Computed values

Q: What does PBEsol give for Ca3OPb [Pm-3m] (lattice fixed to that of Ba3PbO) (remark: doubtful)?
A: The G_VRH is 12.22 GPa, the modulus of elasticity (Hill average) is 22.64 GPa, the C11 is 12.05 GPa, the C12 is 3.84 GPa, the C44 is 24.33 GPa and the Voigt-Reuss-Hill Poisson ratio ν_VRH is -0.074.

Q: What does PBEsol give for RuCoNi [P3m1] (+3% biaxial strain in the (0001) plane, other dimensions held)?
A: The average distance from each atom to its closest neighbor is 2.512 angstrom, the shortest Co–X distance (X in the first shell) is 2.501 angstrom and the maximum first-shell Co–neighbour separation r_max is 2.634 angstrom.

Task: estimate the PBE result for Pb2BiTaO6 [R-3].
Answer: volume per atom 16 A^3/atom

Task: estimate the HSE06 result for Cd2S2SeSn [P3m1] (lattice fixed to that of Cd2ZnS2Se).
Answer: calculated Eg^dir 1.478 eV

Q: What does rev-vdW-DF2 give for Ge2SbScTe5 [P3m1]?
A: The length of lattice vector a is 4.214 angstrom, the cell length c is 17.08 angstrom, the ρ_calc is 6.007 g/cm³, the average distance from each atom to its closest neighbor is 2.930 angstrom, the shortest Te–X distance (X in the first shell) is 2.885 angstrom and the maximum first-shell Te–neighbour separation r_max is 3.265 angstrom.

Task: estimate the PET-OMat-S (machine-learned potential) result for AlCoCu [Pmmm].
Answer: ΔHf 0.0 eV/atom

Task: estimate the PBEsol result for zinc-blende gallium monophosphide (+2% (110) biaxial strain).
Answer: hole effective mass (harmonic mean over directions) 0.199 m₀, E_strain 8.707 meV/atom and avg. in-plane stress (+ = tension) 3.530 GPa
In experiments on unstrained GaP (F-43m), the hole mass is 0.6 m_e (weighted average).

Task: estimate the SevenNet-l3i5 (machine-learned potential) result for Co3NiSi8 [I4/mmm] (+1.5% (001) biaxial strain).
Answer: volume per atom 13 A^3/atom

Q: What does HSE06@PBE give for a sheet of GaS?
A: The electron affinity (EA) is 3.5 eV.

Q: What does CHGNet 0.3.0 (machine-learned potential) give for Fe2O3S3Y2 [P-4m2]?
A: The lowest zone-center optical phonon frequency (negative if imaginary) is -132.9 1/cm.

Q: What does PBEsol give for ordered Sc0.5In0.5N [P3m1]?
A: The calculated bandgap energy is 1.5 eV.

Task: estimate the PBE result for NiBr2 [P-3m1].
Answer: net magnetization 0.7 μB/atom